r2SCAN predicts that hexagonal Rh₃W [P6₃/mmc] (remark: not checked against measurements) has a W s contribution to the projected density of states at the Fermi level of 1 %, a W p-state weight in the summed PDOS at EF of 1 %, a W d contribution to the projected density of states at the Fermi level of 13 %, a Rh s contribution to the projected density of states at the Fermi level of 2 %, a Rh p-state weight in the summed PDOS at EF of 2 % and a Rh d contribution to the projected density of states at the Fermi level of 82 %.
r2SCAN gives L12 Zn₃Nb (remark: not checked against measurements) a Nb s contribution to the projected density of states at the Fermi level of 1 %, a Nb p-state weight in the summed PDOS at EF of 1 %, a Nb d contribution to the projected density of states at the Fermi level of 77 %, a Zn s contribution to the projected density of states at the Fermi level of 1 %, a Zn p-state weight in the summed PDOS at EF of 17 % and a Zn d contribution to the projected density of states at the Fermi level of 3 %.
r2SCAN gives cubic Cu₂LiSi [Fm3̄m] (remark: not checked against measurements) a Li s contribution to the projected density of states at the Fermi level of 2 %, a Li p-state weight in the summed PDOS at EF of 2 %, a Cu s contribution to the projected density of states at the Fermi level of 5 %, a Cu p-state weight in the summed PDOS at EF of 9 %, a Cu d contribution to the projected density of states at the Fermi level of 26 % and a Si s contribution to the projected density of states at the Fermi level of 4 %.
r2SCAN gives cubic In₂PdLi [Fm3̄m] (remark: not checked against measurements) a Li s contribution to the projected density of states at the Fermi level of 1 %, a Li p-state weight in the summed PDOS at EF of 1 %, a Pd s contribution to the projected density of states at the Fermi level of 2 %, a Pd p-state weight in the summed PDOS at EF of 2 %, a Pd d contribution to the projected density of states at the Fermi level of 19 % and an In s contribution to the projected density of states at the Fermi level of 18 %.
r2SCAN gives hexagonal Al₂Pt₃Sr [P6/mmm] (remark: not checked against measurements; the lattice has imaginary phonons at 295 K in one or more functionals) a Sr s contribution to the projected density of states at the Fermi level of 2 %, a Sr p-state weight in the summed PDOS at EF of 1 %, a Sr d contribution to the projected density of states at the Fermi level of 6 %, a Pt s contribution to the projected density of states at the Fermi level of 10 %, a Pt p-state weight in the summed PDOS at EF of 11 % and a Pt d contribution to the projected density of states at the Fermi level of 26 %.
r2SCAN gives NiAs-type SnCu [P6₃/mmc] (remark: not checked against measurements) a Cu s contribution to the projected density of states at the Fermi level of 5 %, a Cu p-state weight in the summed PDOS at EF of 6 %, a Cu d contribution to the projected density of states at the Fermi level of 17 %, a Sn s contribution to the projected density of states at the Fermi level of 13 % and a Sn p-state weight in the summed PDOS at EF of 59 %.
r2SCAN predicts that AlB2-type scandium diboride [P6/mmm] (remark: not checked against measurements) has a Sc s contribution to the projected density of states at the Fermi level of 2 %, a Sc p-state weight in the summed PDOS at EF of 1 %, a Sc d contribution to the projected density of states at the Fermi level of 69 %, a B s contribution to the projected density of states at the Fermi level of 1 % and a B p-state weight in the summed PDOS at EF of 28 %.
r2SCAN predicts that YRh2Si2 [I4/mmm] (remark: not checked against measurements) has an Y s contribution to the projected density of states at the Fermi level of 1 %, an Y p-state weight in the summed PDOS at EF of 1 %, an Y d contribution to the projected density of states at the Fermi level of 31 %, a Si s contribution to the projected density of states at the Fermi level of 2 %, a Si p-state weight in the summed PDOS at EF of 22 % and a Si d contribution to the projected density of states at the Fermi level of 2 %.
r2SCAN gives cubic AlScAg₂ [Fm3̄m] (remark: not checked against measurements) an Ag p-state weight in the summed PDOS at EF of 6 % and an Ag d contribution to the projected density of states at the Fermi level of 9 %.
r2SCAN gives D022 Ni₃V [I4/mmm] (remark: not checked against measurements) a V s contribution to the projected density of states at the Fermi level of 2 %, a V p-state weight in the summed PDOS at EF of 1 %, a V d contribution to the projected density of states at the Fermi level of 42 %, a Ni s contribution to the projected density of states at the Fermi level of 3 %, a Ni p-state weight in the summed PDOS at EF of 4 % and a Ni d contribution to the projected density of states at the Fermi level of 47 %.
r2SCAN gives CaCo2Si2 [I4/mmm] (remark: not checked against measurements) a Ca s contribution to the projected density of states at the Fermi level of 2 %, a Ca p-state weight in the summed PDOS at EF of 1 %, a Ca d contribution to the projected density of states at the Fermi level of 6 %, a Co s contribution to the projected density of states at the Fermi level of 2 %, a Co p-state weight in the summed PDOS at EF of 4 % and a Co d contribution to the projected density of states at the Fermi level of 50 %.
r2SCAN predicts that Ca2MgPt2 [Immm] (remark: not checked against measurements) has a Pt p-state weight in the summed PDOS at EF of 11 % and a Pt d contribution to the projected density of states at the Fermi level of 14 %.
r2SCAN predicts that orthorhombic ReAl₆ [Cmcm] (remark: not checked against measurements) has an Al s contribution to the projected density of states at the Fermi level of 14 %, an Al p-state weight in the summed PDOS at EF of 55 %, an Al d contribution to the projected density of states at the Fermi level of 4 %, a Re s contribution to the projected density of states at the Fermi level of 1 %, a Re p-state weight in the summed PDOS at EF of 1 % and a Re d contribution to the projected density of states at the Fermi level of 25 %.
r2SCAN gives MgNi2Sn [Fm-3m] (remark: not checked against measurements) a Mg s contribution to the projected density of states at the Fermi level of 2 %, a Mg p-state weight in the summed PDOS at EF of 1 %, a Ni s contribution to the projected density of states at the Fermi level of 5 %, a Ni p-state weight in the summed PDOS at EF of 5 %, a Ni d contribution to the projected density of states at the Fermi level of 61 % and a Sn s contribution to the projected density of states at the Fermi level of 3 %.
r2SCAN predicts that L12 Rh₃Ta (remark: not checked against measurements) has a Ta s contribution to the projected density of states at the Fermi level of 3 %, a Ta p-state weight in the summed PDOS at EF of 1 %, a Ta d contribution to the projected density of states at the Fermi level of 10 %, a Rh s contribution to the projected density of states at the Fermi level of 3 %, a Rh p-state weight in the summed PDOS at EF of 4 % and a Rh d contribution to the projected density of states at the Fermi level of 79 %.
r2SCAN predicts that theta-Ga₂Cu (remark: not checked against measurements) has a Cu s contribution to the projected density of states at the Fermi level of 2 %, a Cu p-state weight in the summed PDOS at EF of 3 %, a Cu d contribution to the projected density of states at the Fermi level of 14 %, a Ga s contribution to the projected density of states at the Fermi level of 17 %, a Ga p-state weight in the summed PDOS at EF of 63 % and a Ga d contribution to the projected density of states at the Fermi level of 1 %.
r2SCAN predicts that iridium (remark: not checked against measurements) has an Ir s contribution to the projected density of states at the Fermi level of 3 %, an Ir p-state weight in the summed PDOS at EF of 2 % and an Ir d contribution to the projected density of states at the Fermi level of 95 %.
r2SCAN predicts that cubic In₂RuLi [Fm3̄m] (remark: not checked against measurements) has a Li s contribution to the projected density of states at the Fermi level of 1 %, a Li p-state weight in the summed PDOS at EF of 1 %, a Ru s contribution to the projected density of states at the Fermi level of 3 %, a Ru p-state weight in the summed PDOS at EF of 2 %, a Ru d contribution to the projected density of states at the Fermi level of 58 % and an In s contribution to the projected density of states at the Fermi level of 3 %.
r2SCAN gives rock-salt HfN [Fm-3m] (remark: not checked against measurements) a Hf s contribution to the projected density of states at the Fermi level of 2 %, a Hf d contribution to the projected density of states at the Fermi level of 79 %, a N s contribution to the projected density of states at the Fermi level of 1 % and a N p-state weight in the summed PDOS at EF of 18 %.
r2SCAN predicts that Hf2PbC [P63/mmc] (remark: not checked against measurements) has a Hf s contribution to the projected density of states at the Fermi level of 2 %, a Hf p-state weight in the summed PDOS at EF of 1 %, a Hf d contribution to the projected density of states at the Fermi level of 69 %, a Pb s contribution to the projected density of states at the Fermi level of 3 %, a Pb p-state weight in the summed PDOS at EF of 20 % and a Pb d contribution to the projected density of states at the Fermi level of 1 %.
r2SCAN predicts that Heusler AlHfCu₂ [Fm3̄m] (remark: not checked against measurements) has a Hf s contribution to the projected density of states at the Fermi level of 6 %, a Hf p-state weight in the summed PDOS at EF of 1 %, a Hf d contribution to the projected density of states at the Fermi level of 51 %, an Al s contribution to the projected density of states at the Fermi level of 1 %, an Al p-state weight in the summed PDOS at EF of 16 % and a Cu s contribution to the projected density of states at the Fermi level of 5 %.
r2SCAN predicts that rock-salt ZrN [Fm-3m] (remark: not checked against measurements) has a Zr s contribution to the projected density of states at the Fermi level of 1 %, a Zr d contribution to the projected density of states at the Fermi level of 81 %, a N s contribution to the projected density of states at the Fermi level of 1 % and a N p-state weight in the summed PDOS at EF of 18 %.
r2SCAN gives tetragonal Rh₂CaGe₂ [I4/mmm] (remark: not checked against measurements) a Ca s contribution to the projected density of states at the Fermi level of 2 %, a Ca p-state weight in the summed PDOS at EF of 2 %, a Ca d contribution to the projected density of states at the Fermi level of 6 %, a Rh s contribution to the projected density of states at the Fermi level of 3 %, a Rh p-state weight in the summed PDOS at EF of 3 % and a Rh d contribution to the projected density of states at the Fermi level of 43 %.
r2SCAN gives OsSi [Pm-3m] (remark: not checked against measurements) a Si s contribution to the projected density of states at the Fermi level of 23 %, a Si p-state weight in the summed PDOS at EF of 15 %, a Si d contribution to the projected density of states at the Fermi level of 1 %, an Os s contribution to the projected density of states at the Fermi level of 3 %, an Os p-state weight in the summed PDOS at EF of 15 % and an Os d contribution to the projected density of states at the Fermi level of 42 %.